Calculated properties

According to r2SCAN+rVV10, a 3-atom Cu cluster on bare bixbyite In2O3(111) (lowest-energy structure found, unreacted with the surface) (remark: this method missed its lab check) has a binding energy per atom against isolated adatoms (positive if bound) of 0.11 eV, an energy per atom relative to the bulk metal of 1.17 eV and a binding energy per atom against free atoms (positive if bound) of 2.96 eV. According to rev-vdW-DF2, a 6-atom Au cluster on the bare, p(2×2)-reconstructed Si(100) surface with buckled dimers (lowest-energy structure found, unreacted with the surface) (remark: the same calculation in r2SCAN+rVV10 missed its lab check; may include a change of the surface itself; a larger cell may hold a lower, longer shape; rests on an intact structure that is metastable against reacting with the surface) has a binding energy per atom against isolated adatoms (positive if bound) of 0.13 eV and an energy to detach one atom as an isolated adatom of 0.18 eV. According to PBEsol, an adsorbed molybdenum cluster of 5 atoms on clean TiN(100) (lowest-energy structure found, unreacted with the surface) (remark: the same calculation in r2SCAN+rVV10 missed its lab check) has a binding energy per atom against isolated adatoms (positive if bound) of 2.26 eV, an energy to detach one atom as an isolated adatom of 2.28 eV, an energy per atom relative to the bulk metal of 1.97 eV, a binding energy per atom against free atoms (positive if bound) of 5.15 eV and an energy to split into adsorbed clusters of 3 and 2 atoms of 3.26 eV. According to RPBE, 4-atom rhodium cluster on the (111) surface of copper (lowest-energy structure found, unreacted with the surface) (remark: the same calculation in r2SCAN+rVV10 missed its lab check) has a binding energy per atom against isolated adatoms (positive if bound) of 0.84 eV, an energy to detach one atom as an isolated adatom of 1.28 eV, an energy per atom relative to the bulk metal of 1.16 eV, a binding energy per atom against free atoms (positive if bound) of 3.82 eV and an energy to split into adsorbed clusters of 2 and 2 atoms of 1.57 eV. According to PBEsol, a supported W_3 cluster on bare c-TaN(100) with a distorted substrate (lowest-energy structure found, unreacted with the surface) (remark: the same calculation in r2SCAN+rVV10 missed its lab check; rests on an intact structure that is metastable against reacting with the surface; a soft, vacancy-free slab, unlike the real crystal) has a binding energy per atom against isolated adatoms (positive if bound) of 1.41 eV, an energy to detach one atom as an isolated adatom of 2.08 eV, an energy per atom relative to the bulk metal of 2.66 eV and a binding energy per atom against free atoms (positive if bound) of 6.48 eV. At the rev-vdW-DF2 level, Cu_5 on low-temperature (α) cristobalite SiO$_2$(101), 4.9 F·nm⁻² (lowest-energy structure found, unreacted with the surface) (remark: the same calculation in r2SCAN+rVV10 missed its lab check; the program warned about an electronic state) shows a binding energy per atom against isolated adatoms (positive if bound) of 1.62 eV, an energy to detach one atom as an isolated adatom of 1.93 eV, an energy per atom relative to the bulk metal of 1.83 eV, a binding energy per atom against free atoms (positive if bound) of 1.77 eV and an energy to split into adsorbed clusters of 3 and 2 atoms of 2.12 eV. At the PBEsol level, a 4-atom Ti cluster on monolayer WSe2 (lowest form found, unreacted with the surface) (remark: the same calculation in r2SCAN+rVV10 missed its lab check) shows a binding energy per atom against isolated adatoms (positive if bound) of 1.60 eV, an energy per atom relative to the bulk metal of 2.13 eV, a binding energy per atom against free atoms (positive if bound) of 3.69 eV and an energy to split into adsorbed clusters of 2 and 2 atoms of 3.46 eV. At the PBEsol level, Cu_6 on clean β-Si$_3$N$_4$(0001) (lowest-energy structure found, unreacted with the surface) (remark: the same calculation in r2SCAN+rVV10 missed its lab check; the surface is metastable, as it has a lower form) shows a binding energy per atom against isolated adatoms (positive if bound) of 0.22 eV, an energy per atom relative to the bulk metal of 0.25 eV, a binding energy per atom against free atoms (positive if bound) of 3.82 eV, an energy to split into adsorbed clusters of 4 and 2 atoms of 0.28 eV and an energy to split into adsorbed clusters of 3 and 3 atoms of 0.77 eV.